Computed values

BiPd2SbS2 (P21) by HSE06 with spin-orbit coupling -> theoretical VBM–CBM gap 0.00 eV
Ti<sub>3</sub>GeN<sub>2</sub> (P6<sub>3</sub>/mmc, No. 194) by r2SCAN meta-GGA -> elongation of the Wulff shape 1.47, flatness of the equilibrium crystal habit 1, percentage area of the main crystallographic form in the equilibrium habit 37 %, area-weighted mean surface energy from the Wulff construction 1.827 J/m², formation energy of a 5-nanometer particle -1.335 eV/atom, sphericity of the equilibrium crystal shape 0.93
rutile TiO2 (P42/mnm), interstitial K by r2SCAN, against HSE06's band edges -> depth of the donor charge transition level from the CBM 0.21 eV, deepest defect level measured from the nearest band edge 0.21 eV
LiBa2Cu (P63/mmc), (0001) surface by r2SCAN+rVV10 -> specific surface energy 0.27 J/m²
V<sub>2</sub>Zn<sub>4</sub>O<sub>9</sub> (P2<sub>1</sub>, No. 4), Bi-for-vanadium substitution (Bi<sub>V</sub>) by the study of a defect (r2SCAN, along one configuration coordinate) -> FWHM of the defect emission band at 300 K 0.61 eV, total Huang-Rhys (HR) factor of the defect centre 20.5
GaCo<sub>2</sub>Fe<sub>8</sub> (C2/m, No. 12), (111) slab by r2SCAN meta-GGA -> specific surface energy 2.47 J/m²
Nd<sub>2</sub>BaO<sub>4</sub> (Pnma, No. 62) by r2SCAN meta-GGA -> mean atomic volume 17.2 Å³ per atom
Ga<sub>7</sub>Ag<sub>8</sub>SbSe<sub>8</sub>S<sub>8</sub> (P1, No. 1) by r2SCANh -> theoretical VBM–CBM gap 1.75 eV
Bi<sub>2</sub>SrO<sub>6</sub> (P-31m, No. 162) by an optimally tuned hybrid with spin-orbit coupling -> theoretical VBM–CBM gap 3.30 eV; vs experiment: band gap 1.93 eV (PbSb2O6 type)
Mo<sub>2</sub>La<sub>5</sub>O<sub>12</sub> (C2/m, No. 12) by r2SCAN meta-GGA -> formation enthalpy -3.26 eV/atom
TiCu3Al (P21/m) by r2SCAN meta-GGA -> total magnetic moment per atom 0.19 μB per atom
MgHg12 (Im-3) by r2SCAN+rVV10 -> modulus of elasticity in shear 2 GPa, Young's modulus 6 GPa
4H-SnS2 (P63mc), Y on Sn's site by the study of a defect (r2SCAN+rVV10, along one configuration coordinate) -> FWHM of the defect emission band at 300 K 0.41 eV, total Huang-Rhys (HR) factor of the defect centre 18.0
Ag3TeS (P-3) by r2SCAN+rVV10 -> mean atomic volume 20.8 Å³ per atom
Zn<sub>3</sub>Au<sub>12</sub>Mn (P-6m2, No. 187) by r2SCAN meta-GGA -> total magnetic moment per atom 0.00 μB per atom
BiAgSCl<sub>2</sub> (Cmcm, No. 63) by r2SCAN meta-GGA -> absolute CBM offset between spin channels 0.00 eV, vertical energy gap from the conduction band edge to the next band up 0.76 eV, smallest separation ΔE<sub>min</sub> to the next band for near-edge hole states 0.39 eV, minimum eigenvalue of the hole effective-mass tensor 0.70 m₀, largest principal effective mass of holes 3.69 m₀, abs(E<sub>v</sub>↑ − E<sub>v</sub>↓) 0.00 eV
HfZr3S6 (C2/m) by r2SCAN+rVV10 -> formation enthalpy -1.86 eV/atom
GaNiGe (F-43m, No. 216) by r2SCAN meta-GGA -> modulus of elasticity in shear 43 GPa, Young's modulus 116 GPa
AgGa<sub>3</sub>N<sub>20</sub>O<sub>56</sub> (P1, No. 1), (10-1) slab by r2SCAN+rVV10 (remark: perhaps lowered by a distortion) -> specific surface energy 0.24 J/m²
Th2SiCl2 (P-3m1) by r2SCAN+D4 -> energy barrier for interlayer sliding 1.85 meV Å⁻², energy barrier for interlayer sliding at the more resistant gap if two exist 1.85 meV Å⁻²
Mo<sub>3</sub>Ta<sub>2</sub>Si (P6<sub>3</sub>/mmc, No. 194), (11-22) slab by r2SCAN+rVV10 -> work function φ 4.17 eV
beta-OsP4 (P-1) by the study of doping limits (r2SCAN, against HSE06's band edges) -> E<sub>C</sub> − E<sub>F</sub> at the n-type doping limit -0.22 eV, p-type doping limit above the VBM -0.29 eV
TeSO<sub>4</sub> (Cc, No. 9), N-for-O substitution (N<sub>O</sub>) by r2SCAN, against HSE06's band edges -> deepest defect level measured from the nearest band edge 1.54 eV, acceptor transition level relative to the valence band maximum 1.54 eV, defect capture barrier E<sub>b</sub> (classical) 0.36 eV, peak position of the acceptor luminescence band 1.36 eV
TmPdGa2 (#63), (010) surface plane by r2SCAN meta-GGA -> specific surface energy 1.28 J/m²